First-principles data

tetragonal LuLi₅F₈ in I4̄m2 was studied in DFT (PBEsol) (remark: without LO-TO splitting), where its highest Γ-point phonon frequency equals 548 cm^-1.

HfMoSe2Te2 in P-6m2 was studied in rev-vdW-DF2 (remark: without LO-TO splitting), where its highest Γ-point phonon frequency equals 308 cm^-1.

Within MACE-MPA-0 (machine-learned potential), cubic TiVCr₄ in F4̄3m is found to have a bulk modulus of 182 GPa.

Within DD-RSH-CAM+SOC, rhombohedral LiSc₂TaO₆ in R3 (under biaxial strain of +2.25% in the (0001) plane) is found to have a calculated band-gap energy of 7.37 eV.

Within hybrid DFT (HSE06), tetragonal CuSi₂ in P4/mmm (remark: without LO-TO splitting) is found to have a highest Γ-point phonon frequency of 346 cm^-1.

tetragonal Zn₂PtAg in P4/mmm was studied in DFT (r2SCAN), where its V/N equals 14.7 Å³ per atom.

Within optB88-vdW, trigonal ordered Rb₀.₅Li₂.₅Bi in P3m1 is found to have a V/N of 27.6 Å³ per atom.

TiPt4Al3 in P4/mmm was studied in r2SCAN+SOC, where its density of states within about 0.2 eV of the Fermi energy equals 0.437 states/eV per atom.

In experiments on PbSe (Fm-3m), the formation enthalpy is -98.5 kJ/mol, or -0.51044 eV/atom (298.15 K). hexagonal PbSe in P6₃mc was studied in hybrid DFT (HSE06) (remark: doubtful: it includes the strain energy of another functional's geometry), where its E_f equals -0.40 eV per atom.

tetragonal VNi₆Bi in P4/mmm (under biaxial strain of -2% in the (001) plane) was studied in SevenNet-0 (machine-learned potential), where its total energy per atom referenced to zero strain equals 7.495 meV per atom and its half-trace of the in-plane stress tensor (compression negative) equals -5.198 GPa.

trigonal BeZn₇S₅Se₃ in P3m1 was studied in AM05, where its calculated band-gap energy equals 1.67 eV.

orthorhombic Ir₂AsPO₈ in Imm2 was studied in hybrid DFT (HSE06) (remark: doubtful: it includes the strain energy of another functional's geometry), where its E_f equals -1.12 eV per atom.

Within SCAN, trigonal ordered CdS₀.₅Se₀.₅ in P3m1 is found to have a calculated band-gap energy of 1.09 eV.

orthorhombic RuN₂ in Pnnm was studied in DFT (PBEsol), where its lowest zone-centre optic mode frequency (negative when imaginary) equals 196.5 cm^-1.

Within rev-vdW-DF2, tetragonal Ru₂ZrGe in P4/mmm (remark: doubtful: the cell and its end members may not have kept one structure) is found to have an energy of mixing ΔE_mix (reference states: RuGe and RuZr, both in space group Pm3̄m) of -107.6 meV per atom.

Within DFT-LDA, rhombohedral BaSrLaRuO₆ in R3 (remark: not the ground state) is found to have a highest spin magnetic moment among all atomic sites of 1.872 Bohr magnetons.

hexagonal Ca₃As₂P in P6̄2m (+0.75% [0001] uniaxial strain) was studied in SevenNet-0 (machine-learned potential), where its total energy per atom referenced to zero strain equals 0.244 meV per atom and its σ (uniaxial, tension positive) equals 0.395 GPa.

Within PET-OMat-S (machine-learned potential), rhombohedral MgMnC₂O₆ in R3̄ (under biaxial strain of -1.5% in the (101̄0) plane) is found to have a lowest zone-centre optic mode frequency (negative when imaginary) of 171.1 cm^-1.

Within hybrid DFT (HSE06), orthorhombic BaTiMnP₂O in Pmmm (remark: doubtful) is found to have a lowest zone-centre optic mode frequency (negative when imaginary) of 62.57 cm^-1.

Within DFT (r2SCAN), rhombohedral HgPbF₆ in R3̄ (fixed HgSnF₆ cell) (remark: without LO-TO splitting) is found to have a highest Γ-point phonon frequency of 525 cm^-1.

Within optB88-vdW, tetragonal TaTi₂Al₄ in I4/mmm is found to have an E_f of -0.28 eV per atom.

Within DFT (PBEsol), rhombohedral Rh₂CoAl₄ in R3̄m is found to have a calculated band-gap energy of 0.00 eV.

cubic BaSiF₆ in Fm3̄m was studied in hybrid DFT (HSE06), where its calculated direct band gap equals 9.179 eV.

Within hybrid DFT (HSE06), tetragonal BeCdGe₂As₄ in I4̄ (remark: without LO-TO splitting) is found to have a highest Γ-point phonon frequency of 480 cm^-1.